Simulation summary

Task: estimate the LAK on r²SCAN geometries result for Pmc21 MgZnO2 doped with 2.6×10^21 cm^-3 Ce on Zn sites (12.5% substitution) (atomically ordered alloy, neutral dopants on a regular lattice, r2SCAN cell of the dopant-free crystal, SOC off) (remark: not checked against measurements).
Answer: mean energy of the third-lowest majority-spin Ce f level in the conduction band (above the valence band edge) 5.63 eV, bottom of the third-lowest majority-spin Ce f level in the conduction band (above the valence band edge) 4.87 eV, top of the third-lowest majority-spin Ce f level in the conduction band (above the valence band edge) 7.28 eV, filling of the third-lowest majority-spin Ce f level in the conduction band 0.0 % and share on Ce of the third-lowest majority-spin Ce f level in the conduction band 84 %